Simulation summary

PET-OMat-S (machine-learned potential) predicts that a phosphorus substitutional on tellurium (site 1 of 2) in Cd₆S₃SeTe₂ (P3m1, trigonal) (1 in 6) has a substitution energy E_sub of 1.12 eV. PBE gives a neutral missing tantalum atom in TaNb₂N₃ (P6̄m2, hexagonal) (24-atom cell, from the pure elements) (remark: doubtful: it includes the strain energy of another functional's geometry) a formation enthalpy of 3.53 eV. MACE-MPA-0 (machine-learned potential) predicts that ZrSnGeSiO₈ (I4̄, tetragonal) has a V/N of 10.6 Å³/atom. LDA gives a neutral missing tungsten atom in WMoSSe₃ (P3m1, trigonal) (24-atom cell, from the pure elements) (remark: doubtful: it includes the strain energy of another functional's geometry) a formation enthalpy of 4.71 eV. PBEsol predicts that SrEuTi2O6 (Fm-3m) has an E_f of -3.29 eV per atom. GLLB-SC predicts that Zn₄SnGeSi₂N₈ (P1, triclinic) has a theoretical E_g of 3.22 eV. PBEsol predicts that a neutral missing niobium atom in Nb₃S₄ (P6₃/m, hexagonal) (28-atom cell) has a D(E) averaged from about 0.4 eV below to about 0.4 eV above E_F of 0.436 states/eV per atom. PBE+D2 predicts that a two-dimensional (2D) nanosheet of ZrNCl (zirconium chloronitride) (R3̄m, rhombohedral) (1 layer) has a valence band maximum below the vacuum level of 6.68 eV. PBEsol predicts that a (001)-oriented Ta₂VSi₆ surface (C222, orthorhombic) (6.5 Å film) has a surface energy of 2.56 J m⁻². HSEsol gives a selenium substitutional on tellurium in a sheet of WTe₂ (tungsten(IV) telluride) (1 in 24) a theoretical widest DOS gap near the Fermi level E_F of 1.753 eV and a theoretical energy of the lowest unoccupied state relative to the highest occupied state of 1.753 eV. r2SCAN gives a (100)-oriented BaAl₄ surface (I4/mmm, tetragonal) (6.9 Å film) (remark: doubtful: it includes the strain energy of another functional's geometry) a surface energy of 0.88 J m⁻². PBE predicts that a (010)-oriented Ga₂AlAs₂Sb surface (Cm, monoclinic) (4.2 Å film) has a theoretical E_g^dir of 1.563 eV. Measurements on As (R-3m) find a work function of 3.75 eV (polycrystal, not well substantiated, photoelectric). PBEsol+D3(BJ) predicts that a two-dimensional (2D) nanosheet of alpha-arsenic (2 layers) (remark: doubtful) has a work function φ of 4.13 eV. PBE predicts that a sulfur substitutional on phosphorus in NaMnP (P4/nmm, tetragonal) (25% S) has a D(E) averaged from about 0.4 eV below to about 0.4 eV above E_F of 0.588 states/eV per atom, a spin polarization around the Fermi energy of -6.78 %, a total spin moment per cell of 6.468 Bohr magnetons and a largest local magnetic moment (spin contribution) of 1.681 Bohr magnetons. PBE gives a two-dimensional (2D) nanosheet of GeSb₂Te₄ (GST-124) (remark: doubtful) an electron affinity (EA) of 4.83 eV. rev-vdW-DF2 gives a two-dimensional (2D) nanosheet of SnGe₃AsS₂Cl (Pm, monoclinic) (1 layer) (remark: doubtful) an electron affinity (EA) of 4.23 eV.